DFT results

Q: What does DFT-HSE06 give for KCdP7 [R3, #146]?
A: The calculated band gap is 2.2 eV.

Measurements on MnSO4 (Cmcm) find a formation enthalpy of -1064 kJ/mol (298 K).
Task: estimate the r2SCAN+U result for MnSO4 [I41/a, #88].
Answer: formation energy -1.8 eV/atom

Task: estimate the DFT-r2SCAN result for Eu2ZnSi3 [P6/mmm].
Answer: volume 21 Å³/atom

Task: estimate the r2SCAN+U result for ZnFe2O4 [R-3m].
Answer: magnetisation with spins free to turn 0.00 T and net moment per magnetic atom with spins free to turn 0.00 μB